Computed values

| formula | case | method | remark | energy of mixing from WS2 and TaS2 as such sheets [meV/atom] |
|---|---|---|---|---|
| WTa2S6 | 2D sheet | PBE+SOC | doubtful: it includes the strain energy of another functional's geometry | 11.89 |